Simulation summary

According to r²SCAN, α-trilithium nitride has a band gap pressure coefficient of 51.0 meV/GPa, a theoretical volumetric deformation potential of the energy gap of -2.87 eV, a theoretical rate of change of the minimum vertical gap with the natural logarithm of volume of -3.12 eV and a K of 56.3 GPa.

At the r²SCAN level, Zr5CoRu4 (P4/mmm) shows a L* of 76, an a* (CIELAB colour) of 2, a yellowness (b*) of 1 and a CIELAB chroma of 2.

According to r²SCAN, SrZrRuO6 (P-31c) has a mean atomic spin moment of ruthenium including its induced spin density of 1.98 Bohr magnetons.

At the r²SCAN level, IrNi4Sn (C2/m, no. 12) shows an abs(m_spin) on Ni (SOC) of 0.00 Bohr magnetons and an abs(m_spin) on Ir (SOC) of 0.00 Bohr magnetons.

According to r²SCAN, SrAu2Zn5 (Immm) has a cell volume per atom of 19 A^3/atom.

According to r²SCAN, Hf4Rh5Sc (P4/mmm, no. 123) has a plasma frequency ωp of 5.79 eV, a r.m.s. Fermi speed of 5.13 ×10⁵ m/s, a λ × ρ0 of 8.02 ×10⁻¹⁶ Ω m², a lowest plasma frequency ωp of 5.71 eV, a ħω_p (max) of 5.83 eV and a resistivity–mean free path product along the best axis of 7.62 ×10⁻¹⁶ Ω m².

According to r²SCAN+U+rVV10, Cl9Tl3W2 (P6_3/mmc, no. 194) has a theoretical band gap of 3.4 eV.

According to r²SCAN, CrInNi6 (P4/mmm, no. 123) has a Cr 3d partial density of states at the Fermi level per eV per Cr atom of 1.29, a Ni 3d partial density of states at the Fermi level per eV per Ni atom of 1.01, an In 5s partial density of states at the Fermi level per eV per In atom of 0.031 and an In 5p partial density of states at the Fermi level per eV per In atom of 0.17.

At the r²SCAN level, IrPt4Rh3 (I4/mmm, no. 139) shows a cell volume per atom of 15 A^3/atom.

According to r²SCAN+rVV10, F8Ge3 (P2_1/c, no. 14) has a B0 of 31 GPa.

At the r²SCAN+rVV10 level, H6NO3P (P2_1/c, no. 14) shows a mh* (∥ c) of 2.9 mₑ, a m*h,b of 5.6 mₑ and a hole effective mass perpendicular to the bc plane of 18 mₑ.

At the r²SCAN level, B2Na3O6Y (P2_1/c, no. 14) shows a stiffness coefficient c44 of 35.3 GPa, a stiffness coefficient c55 of 23.5 GPa, a stiffness coefficient c66 of 14.6 GPa, a stiffness coefficient c15 of 13.6 GPa, a stiffness coefficient c25 of -5.4 GPa and a stiffness coefficient c35 of -11.1 GPa.

According to r²SCAN+U, Ni2(SO4)3 (nickelic sulfate) (R-3, no. 148) has an energy above the convex hull of 79 meV per atom and a density ρ of 3.23 g/cm^3.

At the r²SCAN+rVV10 level, Ga2Se2Te (Cc, no. 9) shows a K of 31.1 GPa.

At the r²SCAN+rVV10 level, Ag2K3NaP2 (Pm, no. 6) shows an energy above the convex hull of 19 meV per atom, a cohesive energy Ec of 2.58 eV/atom and a density ρ of 3.32 g/cm^3.

At the r²SCAN level, TiVGaC (P-3m1) shows a L* of 77, an a* (CIELAB colour) of 0.00, a yellowness (b*) of 2 and a CIELAB chroma of 2.

At the r²SCAN level, Mo2Si3Ta2W (Ibam, no. 72) shows a stiffness coefficient c44 of 98.3 GPa, a stiffness coefficient c55 of 136 GPa and a stiffness coefficient c66 of 155 GPa.

At the r²SCAN level, BaY2Zn6 (P6/mmm, no. 191) shows a B0 of 55 GPa.

According to r²SCAN, MnPd7Sb2Te2 (I4/mmm, no. 139) has a plasma frequency ωp of 4.37 eV, a r.m.s. Fermi speed of 6.21 ×10⁵ m/s, a λ × ρ0 of 17.3 ×10⁻¹⁶ Ω m², a lowest plasma frequency ωp of 2.70 eV, a ħω_p (max) of 5.00 eV and a resistivity–mean free path product along the best axis of 13.5 ×10⁻¹⁶ Ω m².

At the r²SCAN level, CoNb2Pt9 (P4/mmm, no. 123) shows a ⟨V_Bader⟩(Nb) of 11.5 Å³, a ⟨V_Bader⟩(Co) of 10.4 Å³ and a ⟨V_Bader⟩(Pt) of 16.7 Å³.

According to r²SCAN, K3Li2RuF9 (P-3m1) has a cell volume per atom of 13 A^3/atom.

According to r²SCAN, ClK5O2 (I4/mcm, no. 140) has an energy above the convex hull of 35 meV per atom, a cohesive energy Ec of 2.80 eV/atom and a density ρ of 2.30 g/cm^3.

At the r²SCAN+rVV10 level, Se3Ta2 (C2/m, no. 12) shows a ΔEf of -0.9 eV/atom.

At the HSE06 level, C7H14ClN10NdO6 (P-1, no. 2) (remark: 4f levels left out) shows a theoretical smallest direct band-gap energy Eg,dir of 5.36 eV.